Ba3LaRu2O9 (P63/mmc) by r2SCAN meta-GGA -> distance to the next valence band of its spin 0.00 eV
VAcSrO$_4$ (I4mm, No. 107) by r2SCAN+U -> distance to the next valence band of its spin 0.00 eV